{"formula": "α-quartz germanium oxide", "sg": "P3121", "case": "Cr dopant on a Ge site", "xc": "r²SCAN", "no. of unpaired e⁻ (charge +2)": 0.0, "no. of unpaired e⁻ (charge +1)": 1, "no. of unpaired e⁻ (charge 0)": 2, "no. of unpaired e⁻ (charge -1)": 3, "m_loc(Cr), q = +1, PAW-sphere projection [μ_B]": 0.92, "m_loc(Cr), q = 0, PAW-sphere projection [μ_B]": 1.74}
{"formula": "Si2ON2 (disilicon dinitride oxide)", "sg": "Cmc21", "case": "As dopant on an O site", "xc": "r²SCAN", "remark": "the spin is unsure", "no. of unpaired e⁻ (charge +3)": 0.0, "no. of unpaired e⁻ (charge +2)": 1, "no. of unpaired e⁻ (charge 0)": 1, "no. of unpaired e⁻ (charge -1)": 0.0, "m_loc(As), q = +2, PAW-sphere projection [μ_B]": 0.42, "m_loc(As), q = 0, PAW-sphere projection [μ_B]": 0.39}
{"formula": "rhombohedral yttrium oxide fluoride", "sg": "R-3m", "case": "Mo dopant on an Y site", "xc": "r²SCAN", "remark": "the spin is unsure", "no. of unpaired e⁻ (charge +3)": 0.0, "no. of unpaired e⁻ (charge +2)": 1, "no. of unpaired e⁻ (charge +1)": 2, "no. of unpaired e⁻ (charge 0)": 3, "no. of unpaired e⁻ (charge -1)": 4, "no. of unpaired e⁻ (charge -2)": 3}
{"formula": "zincblende cadmium(II) sulfide", "case": "Sn dopant on a S site", "xc": "r²SCAN", "remark": "the spin is unsure", "no. of unpaired e⁻ (charge +4)": 0.0, "no. of unpaired e⁻ (charge 0)": 2, "no. of unpaired e⁻ (charge -1)": 1, "m_loc(Sn), q = 0, PAW-sphere projection [μ_B]": 0.54, "m_loc(Sn), q = -1, PAW-sphere projection [μ_B]": 0.27}
{"formula": "B-tantalum(V) oxide", "case": "Ru interstitial defect", "xc": "r²SCAN", "remark": "the spin is unsure; a lower state may be missing", "no. of unpaired e⁻ (charge +6)": 2, "no. of unpaired e⁻ (charge +5)": 3, "no. of unpaired e⁻ (charge +4)": 2, "no. of unpaired e⁻ (charge +3)": 1, "no. of unpaired e⁻ (charge +2)": 0.0, "no. of unpaired e⁻ (charge 0)": 0.0}
{"formula": "AlN (aluminium nitride)", "case": "Cd dopant on an Al site", "xc": "r²SCAN", "no. of unpaired e⁻ (charge 0)": 1, "no. of unpaired e⁻ (charge -1)": 0.0}
{"formula": "2H-WSe2", "sg": "P63/mmc", "case": "Ti on W's site", "xc": "r2SCAN+rVV10", "remark": "the spin is unsure", "no. of unpaired e⁻ (charge -1)": 1, "no. of unpaired e⁻ (charge -2)": 0.0, "m_loc(Ti), q = -1, PAW-sphere projection [μ_B]": 0.16}
{"formula": "WO3 (tungstic oxide)", "sg": "P21/c", "case": "Hf dopant on a W site", "xc": "r²SCAN", "no. of unpaired e⁻ (charge +2)": 0.0, "no. of unpaired e⁻ (charge +1)": 1, "no. of unpaired e⁻ (charge 0)": 0.0, "no. of unpaired e⁻ (charge -2)": 0.0}
{"formula": "BN (boron nitride)", "sg": "F-43m", "case": "F dopant on a N site", "xc": "r²SCAN", "no. of unpaired e⁻ (charge +2)": 0.0, "no. of unpaired e⁻ (charge +1)": 1, "no. of unpaired e⁻ (charge 0)": 0.0, "m_loc(F), q = +1, PAW-sphere projection [μ_B]": 0.02}
{"formula": "HfO2 (hafnium dioxide)", "sg": "P42/nmc", "case": "W interstitial defect", "xc": "r²SCAN", "remark": "the spin is unsure; a lower state may be missing", "no. of unpaired e⁻ (charge +6)": 0.0, "no. of unpaired e⁻ (charge +5)": 1, "no. of unpaired e⁻ (charge +4)": 0.0, "no. of unpaired e⁻ (charge +2)": 0.0}
{"formula": "ordered In0.75Al0.25As", "sg": "P-43m", "case": "C dopant on an In site, atomically ordered alloy", "xc": "r2SCAN+rVV10", "no. of unpaired e⁻ (charge +1)": 0.0, "no. of unpaired e⁻ (charge 0)": 1, "m_loc(C), q = 0, PAW-sphere projection [μ_B]": 0.12}
{"formula": "4H-carborundum", "sg": "P63mc", "case": "Pb dopant on a C site, at the 2b Wyckoff position with 4 Si nearest neighbours, average distance 1.88 Å", "xc": "r²SCAN", "remark": "the spin is unsure", "no. of unpaired e⁻ (charge +1)": 1, "no. of unpaired e⁻ (charge 0)": 0.0, "m_loc(Pb), q = +1, PAW-sphere projection [μ_B]": 0.22}
{"formula": "ZnInGaO4 (IGZO)", "sg": "R3m", "case": "Fe interstitial defect", "xc": "r²SCAN", "remark": "a lower state may be missing; the guest may have taken a host atom's site", "no. of unpaired e⁻ (charge +3)": 5, "m_loc(Fe), q = +3, PAW-sphere projection [μ_B]": 4.03}
{"formula": "AlAs (aluminium arsenide)", "case": "C dopant on an Al site", "xc": "r²SCAN", "no. of unpaired e⁻ (charge +1)": 0.0, "no. of unpaired e⁻ (charge 0)": 1, "no. of unpaired e⁻ (charge -1)": 0.0, "m_loc(C), q = 0, PAW-sphere projection [μ_B]": 0.16}
{"formula": "cubic indium sesquioxide", "case": "C dopant on an O site", "xc": "r²SCAN", "no. of unpaired e⁻ (charge +4)": 0.0, "no. of unpaired e⁻ (charge +3)": 1}
{"formula": "orthorhombic tritantalum pentanitride", "case": "Ga dopant on a Ta site, 8f Wyckoff site, 6 N neighbours, mean distance 2.09 Å", "xc": "r²SCAN", "no. of unpaired e⁻ (charge +1)": 1, "no. of unpaired e⁻ (charge -2)": 0.0}
{"formula": "wurtzite CdSe", "sg": "P63mc", "case": "interstitial C", "xc": "r2SCAN+rVV10", "remark": "the spin is unsure; a lower state may be missing", "no. of unpaired e⁻ (charge +3)": 1, "no. of unpaired e⁻ (charge +2)": 0.0, "no. of unpaired e⁻ (charge +1)": 1, "no. of unpaired e⁻ (charge 0)": 2, "m_loc(C), q = +3, PAW-sphere projection [μ_B]": 0.41, "m_loc(C), q = +1, PAW-sphere projection [μ_B]": 0.22}
{"formula": "alpha-Ga2O3", "sg": "R-3c", "case": "Mn on Ga's site", "xc": "r²SCAN", "no. of unpaired e⁻ (charge +3)": 1, "no. of unpaired e⁻ (charge +2)": 2, "no. of unpaired e⁻ (charge +1)": 3, "no. of unpaired e⁻ (charge 0)": 4, "no. of unpaired e⁻ (charge -1)": 5, "m_loc(Mn), q = +3, PAW-sphere projection [μ_B]": 2.12}
{"formula": "GeSi3", "sg": "P-4m2", "case": "N on Ge's site, an ordered alloy", "xc": "r²SCAN", "no. of unpaired e⁻ (charge +1)": 0.0, "no. of unpaired e⁻ (charge 0)": 1, "no. of unpaired e⁻ (charge -1)": 0.0, "m_loc(N), q = 0, PAW-sphere projection [μ_B]": 0.04}
{"formula": "C-type yttrium(III) oxide", "case": "W interstitial defect", "xc": "r²SCAN", "remark": "the spin is unsure; a lower state may be missing", "no. of unpaired e⁻ (charge +6)": 0.0, "no. of unpaired e⁻ (charge +5)": 1, "no. of unpaired e⁻ (charge +4)": 2, "no. of unpaired e⁻ (charge +3)": 3, "no. of unpaired e⁻ (charge +2)": 2, "no. of unpaired e⁻ (charge +1)": 1}
{"formula": "ceria (cerium(IV) oxide)", "case": "Si interstitial defect", "xc": "r²SCAN", "remark": "a lower state may be missing", "no. of unpaired e⁻ (charge +4)": 0.0, "no. of unpaired e⁻ (charge +3)": 1}
{"formula": "anatase (titanium(IV) oxide)", "case": "Ge dopant on a Ti site", "xc": "r²SCAN", "no. of unpaired e⁻ (charge +2)": 0.0, "no. of unpaired e⁻ (charge +1)": 1, "no. of unpaired e⁻ (charge 0)": 0.0}
{"formula": "ordered InAs0.25P0.75", "sg": "P-43m", "case": "O dopant on a P site, atomically ordered alloy", "xc": "r2SCAN+rVV10", "no. of unpaired e⁻ (charge +1)": 0.0, "no. of unpaired e⁻ (charge 0)": 1, "no. of unpaired e⁻ (charge -1)": 0.0, "m_loc(O), q = 0, PAW-sphere projection [μ_B]": 0.02}
{"formula": "GaAl7N8", "sg": "Cm", "case": "W on Ga's site, an ordered alloy", "xc": "r²SCAN", "remark": "the spin is unsure", "no. of unpaired e⁻ (charge +3)": 0.0, "no. of unpaired e⁻ (charge +2)": 1, "no. of unpaired e⁻ (charge +1)": 2, "no. of unpaired e⁻ (charge -1)": 0.0, "no. of unpaired e⁻ (charge -2)": 5, "m_loc(W), q = +2, PAW-sphere projection [μ_B]": 0.78}
{"formula": "zincblende aluminum monophosphide", "case": "Fe dopant on an Al site", "xc": "r²SCAN", "no. of unpaired e⁻ (charge 0)": 5, "no. of unpaired e⁻ (charge -1)": 4, "m_loc(Fe), q = 0, PAW-sphere projection [μ_B]": 3.61, "m_loc(Fe), q = -1, PAW-sphere projection [μ_B]": 3.25}
{"formula": "ordered Sc0.125Al0.875N", "sg": "Cm", "case": "Mo dopant on a Sc site, atomically ordered alloy", "xc": "r²SCAN", "remark": "the spin is unsure", "no. of unpaired e⁻ (charge +3)": 0.0, "no. of unpaired e⁻ (charge +2)": 1, "no. of unpaired e⁻ (charge +1)": 2, "no. of unpaired e⁻ (charge -1)": 0.0, "no. of unpaired e⁻ (charge -2)": 5, "m_loc(Mo), q = +2, PAW-sphere projection [μ_B]": 0.79}
{"formula": "cubic strontium titanium oxide", "case": "Cr interstitial defect", "xc": "r²SCAN", "remark": "a lower state may be missing", "no. of unpaired e⁻ (charge +6)": 0.0, "no. of unpaired e⁻ (charge +5)": 1, "no. of unpaired e⁻ (charge +4)": 2, "no. of unpaired e⁻ (charge +3)": 3, "no. of unpaired e⁻ (charge +2)": 4, "m_loc(Cr), q = +5, PAW-sphere projection [μ_B]": 0.95}
{"formula": "cubic boron monoarsenide", "sg": "F-43m", "case": "Mo interstitial defect", "xc": "r²SCAN", "remark": "the spin is unsure; a lower state may be missing", "no. of unpaired e⁻ (charge +2)": 0.0, "no. of unpaired e⁻ (charge +1)": 1, "no. of unpaired e⁻ (charge 0)": 0.0, "m_loc(Mo), q = +1, PAW-sphere projection [μ_B]": 0.37}
{"formula": "ordered In0.125Al0.875N", "sg": "Cm", "case": "Be dopant on an In site, atomically ordered alloy", "xc": "r²SCAN", "no. of unpaired e⁻ (charge 0)": 1, "no. of unpaired e⁻ (charge -1)": 0.0}
{"formula": "hexagonal lanthanum(III) oxide", "sg": "P-3m1", "case": "Re dopant on a La site", "xc": "r²SCAN", "remark": "the spin is unsure", "no. of unpaired e⁻ (charge -4)": 2, "m_loc(Re), q = +3, PAW-sphere projection [μ_B]": 0.79, "m_loc(Re), q = +2, PAW-sphere projection [μ_B]": 1.51, "m_loc(Re), q = 0, PAW-sphere projection [μ_B]": 1.59, "m_loc(Re), q = -1, PAW-sphere projection [μ_B]": 2.42, "m_loc(Re), q = -2, PAW-sphere projection [μ_B]": 1.67}
{"formula": "FeSi-type ruthenium monosilicide", "sg": "P213", "case": "Cu interstitial defect", "xc": "r²SCAN", "remark": "the spin is unsure; a lower state may be missing", "no. of unpaired e⁻ (charge +1)": 0.0, "no. of unpaired e⁻ (charge 0)": 1, "m_loc(Cu), q = 0, PAW-sphere projection [μ_B]": 0.00}
{"formula": "GaN (gallium mononitride)", "case": "La dopant on a Ga site", "xc": "r²SCAN", "no. of unpaired e⁻ (charge +1)": 1, "no. of unpaired e⁻ (charge 0)": 0.0, "m_loc(La), q = +1, PAW-sphere projection [μ_B]": 0.08}